compound & space group & method & result \\
\hline
Ruddlesden-Popper Ba2O4Sn & No. 139 & r2SCAN & orientationally averaged coefficient of linear thermal expansion αL at 300 K from fully quasiharmonic r²SCAN calculations 11.1 ppm/K; absolute ratio of negative- to positive-Grüneisen mode contributions to thermal expansion at 300 K, calculated with r²SCAN 0.00 %; lowest principal thermal expansivity at 300 K from r²SCAN 10.4 ppm/K; r2SCAN linear thermal expansion coefficient (LTEC) along the direction of maximum expansion at 300 K 10.6 ppm/K \\
rock-salt SbY & No. 225 & r2SCAN & orientationally averaged coefficient of linear thermal expansion αL at 300 K from fully quasiharmonic r²SCAN calculations 10.6 ppm/K; absolute ratio of negative- to positive-Grüneisen mode contributions to thermal expansion at 300 K, calculated with r²SCAN 1 % \\